First-principles data

compound & space group & system & functional & E$_g$ used (HSE06+SOC) [eV] \\
\hline
Ba2LaAg5Se6 & C2/m & - & r²SCAN's bands fitted to HSE06's (with spin-orbit coupling) & 1.93 \\
HgIn$_2$Te$_4$ & P$\bar{4}$2m & temperature: 600, bands: hse06, carriers: holes, doping: 19 & r²SCAN's bands fitted to HSE06's (with spin-orbit coupling) & 1.11 \\
ordered In$_{0.5}$Ga$_{0.5}$Te$_{0.5}$Se$_{0.5}$ & R3m & temperature: 300, bands: hse06, carriers: electrons, doping: 19 & r²SCAN's bands fitted to HSE06's (with spin-orbit coupling) & 1.04 \\
CsAg$_3$S$_2$ & P$\bar{3}$m1 & temperature: 900, bands: hse06, carriers: holes, doping: 19 & r²SCAN's bands fitted to HSE06's (with spin-orbit coupling) & 2.99 \\
AuScS$_2$ & R$\bar{3}$m & temperature: 600, bands: hse06, carriers: holes, doping: 19 & r²SCAN's bands fitted to HSE06's (with spin-orbit coupling) & 2.00 \\
CdTe$_3$ & Cc & temperature: 600, bands: hse06, carriers: holes, doping: 19 & r²SCAN's bands fitted to HSE06's (with spin-orbit coupling) & 0.85 \\
Ag$_2$CdP$_8$ & P2$_1$/c & temperature: 300, bands: hse06, carriers: holes, doping: 19 & r²SCAN's bands fitted to HSE06's (with spin-orbit coupling) & 1.16 \\
mercury sulfide (HgS) & C2/c & temperature: 900, bands: hse06, carriers: electrons, doping: 19 & r²SCAN's bands fitted to HSE06's (with spin-orbit coupling) & 2.28 \\
ordered Ga$_{0.5}$Al$_{0.5}$Sb & I$\bar{4}$2d & temperature: 300, bands: hse06, carriers: electrons, doping: 19 & r²SCAN's bands fitted to HSE06's (with spin-orbit coupling) & 1.23 \\
Ag$_2$CdSnSe$_4$ & Pc & - & r²SCAN's bands fitted to HSE06's (with spin-orbit coupling) & 0.92 \\
ordered Cd$_{0.25}$Zn$_{0.75}$Sb$_2$ & C2 & temperature: 900, bands: hse06, carriers: electrons, doping: 19 & r²SCAN's bands fitted to HSE06's (with spin-orbit coupling) & 1.11 \\
Cu2MoO4 & P2/c & temperature: 900, bands: hse06, carriers: electrons, doping: 19 & r²SCAN's bands fitted to HSE06's (with spin-orbit coupling) & 2.13 \\
cadmium metagermanate perovskite & - & temperature: 300, bands: hse06, carriers: electrons, doping: 19 & r²SCAN's bands fitted to HSE06's (with spin-orbit coupling) & 2.94 \\
TlScSe$_2$ & P6$_3$/mmc & temperature: 300, bands: hse06, carriers: electrons, doping: 19 & r²SCAN's bands fitted to HSE06's (with spin-orbit coupling) & 0.86 \\
LaScTe$_3$ & Pnma & temperature: 600, bands: hse06, carriers: electrons, doping: 19 & r²SCAN's bands fitted to HSE06's (with spin-orbit coupling) & 1.17 \\
PbPtS & P2$_1$3 & temperature: 600, bands: hse06, carriers: holes, doping: 19 & r²SCAN's bands fitted to HSE06's (with spin-orbit coupling) & 0.31 \\